DFT results

formula & symmetry & case & observed & functional & remark & result \\
\hline
(100)-oriented ZrAuGe₂ surface & #129 & 13.6 Å thin film & - & r²SCAN & doubtful: it includes the strain energy of another functional's geometry & surface energy 1.36 J/m2 \\
(101̄0)-oriented IrAl₂ surface & #189 & 12.3 Å thin film & - & HSE06 & - & work function 4.74 eV \\
HfS3 & P21/m & Ga substituting for S (site 2 of 3), 1 in 24 & - & LDA & doubtful: it includes the strain energy of another functional's geometry & substitution energy 1.13 eV \\
Bi2ScAlO6 & R3 & - & - & r²SCAN & doubtful & hole mass (harmonic mean over directions) 1.917 m_e \\
chalcopyrite MgSiP₂ & - & - & a = 5.72, c = 10.12 Å (chalcopyrite, 298 K) & HSE06 & - & lattice constant a 5.719 Å; lattice constant c 10.18 Å \\
NaLa₂NbO₆ & #146 & - & - & LDA & - & theoretical widest gap near the Fermi level 3.680 eV; theoretical gap between filled and empty levels 3.680 eV \\
Cd₈S₅SeTe₂ & #25 & P-on-Te substitution, on 1 of 4 sublattice sites & - & r²SCAN & doubtful: the moment doesn't fit the electron count, so bands are partly filled on this k-mesh & net spin moment of the cell 0.888 μB; largest spin moment on one atom 0.230 μB \\
ScAgZn₂ & #216 & - & - & HSE06 & doubtful: it includes the strain energy of another functional's geometry & energy of formation -0.26 eV/atom \\
CaY2Se4 & Imma & (110) surface, 5.8 Å film & - & HSE06 & - & theoretical band gap 3.02 eV \\
(001)-oriented KLiCu₂Cl₄ surface & #23 & 8.0 Å thin film & - & HSE06 & - & ionization energy 6.43 eV \\
W2Mo5CrN8 & P3m1 & - & - & LDA & - & density of states within about 0.4 eV of the Fermi level 0.480 states/eV per atom \\
CuAgCdGeSTe3 & P1 & - & - & HSE06 & - & theoretical band gap 0.75 eV \\